Computed values

Ti$_3$SBr$_6$Cl [P3m1, trigonal] | HSE06 | sizes of the largest moments within atomic spheres (Ti) 0.81 μB
Ca$_2$AgWO$_6$ [P2$_1$/c, monoclinic] | HSE06 | sizes of the largest moments within atomic spheres (Ag) 0.48 μB | sizes of the largest moments within atomic spheres (O) 0.12 μB
CsHgN [C2/m, monoclinic] | HSE06 | sizes of the largest moments within atomic spheres (N) 0.12 μB
Cs$_3$As$_2$ [C2/c, monoclinic] | HSE06 | sizes of the largest moments within atomic spheres (As) 0.15 μB